- CaLaNi$_2$O$_6$ (No. 225): DFT (PBE) highest spin magnetic moment among all atomic sites 0.298 μB
- VAlO$_3$ (No. 161), magnetic ordering: ferromagnetic: DFT (PBEsol) highest spin magnetic moment among all atomic sites 1.807 μB